DFT results

Crystal, Space group, Method, Result
CsAlBP2O8(OH), P21/c, r2SCAN, square root of the a-axis mean-square displacement of H at 298 K 0.142 Å; rms displacement u_rms of H along [010] at T = 298 K 0.215 Å; 298 K rms displacement ⟨u_c²⟩^(1/2) of hydrogen atoms 0.148 Å; square root of the a-axis mean-square displacement of B at 298 K 0.073 Å; rms displacement u_rms of B along [010] at T = 298 K 0.073 Å; 298 K rms displacement ⟨u_c²⟩^(1/2) of boron atoms 0.083 Å
MnCr2SnO6, R3, r2SCAN+U, 298 K rms displacement ⟨u_c²⟩^(1/2) of oxygen atoms 0.072 Å; root-mean-square displacement of oxygen perpendicular to the c axis at 298 K 0.066 Å
SrPbGeO4, P212121, r2SCAN, square root of the a-axis mean-square displacement of Sr at 298 K 0.088 Å; rms displacement u_rms of Sr along [010] at T = 298 K 0.082 Å; 298 K rms displacement ⟨u_c²⟩^(1/2) of strontium atoms 0.090 Å; square root of the a-axis mean-square displacement of Pb at 298 K 0.100 Å; rms displacement u_rms of Pb along [010] at T = 298 K 0.097 Å; 298 K rms displacement ⟨u_c²⟩^(1/2) of lead atoms 0.101 Å
Gd2GeO5, P21/c, r2SCAN, square root of the a-axis mean-square displacement of Gd at 298 K 0.071 Å; rms displacement u_rms of Gd along [010] at T = 298 K 0.068 Å; 298 K rms displacement ⟨u_c²⟩^(1/2) of gadolinium atoms 0.069 Å; square root of the a-axis mean-square displacement of Ge at 298 K 0.066 Å; rms displacement u_rms of Ge along [010] at T = 298 K 0.062 Å; 298 K rms displacement ⟨u_c²⟩^(1/2) of germanium atoms 0.069 Å
tetragonal Na3SbS4, P-421c, r2SCAN, 298 K rms displacement ⟨u_c²⟩^(1/2) of sodium atoms 0.200 Å; root-mean-square displacement of sodium perpendicular to the c axis at 298 K 0.220 Å; 298 K rms displacement ⟨u_c²⟩^(1/2) of antimony atoms 0.130 Å; root-mean-square displacement of antimony perpendicular to the c axis at 298 K 0.120 Å; 298 K rms displacement ⟨u_c²⟩^(1/2) of sulfur atoms 0.166 Å; root-mean-square displacement of sulfur perpendicular to the c axis at 298 K 0.151 Å
Y5Nb2O12, C2/m, r2SCAN, square root of the a-axis mean-square displacement of Y at 298 K 0.064 Å; rms displacement u_rms of Y along [010] at T = 298 K 0.068 Å; 298 K rms displacement ⟨u_c²⟩^(1/2) of yttrium atoms 0.065 Å; square root of the a-axis mean-square displacement of Nb at 298 K 0.059 Å; rms displacement u_rms of Nb along [010] at T = 298 K 0.079 Å; 298 K rms displacement ⟨u_c²⟩^(1/2) of niobium atoms 0.065 Å
Zn2VO4, Imma, r2SCAN+U, square root of the a-axis mean-square displacement of O at 298 K 0.075 Å; rms displacement u_rms of O along [010] at T = 298 K 0.077 Å; 298 K rms displacement ⟨u_c²⟩^(1/2) of oxygen atoms 0.075 Å
MgNiMn3O8, R-3m, r2SCAN+U, 298 K rms displacement ⟨u_c²⟩^(1/2) of magnesium atoms 0.105 Å; root-mean-square displacement of magnesium perpendicular to the c axis at 298 K 0.061 Å; 298 K rms displacement ⟨u_c²⟩^(1/2) of nickel atoms 0.061 Å; root-mean-square displacement of nickel perpendicular to the c axis at 298 K 0.072 Å; 298 K rms displacement ⟨u_c²⟩^(1/2) of manganese atoms 0.069 Å; root-mean-square displacement of manganese perpendicular to the c axis at 298 K 0.051 Å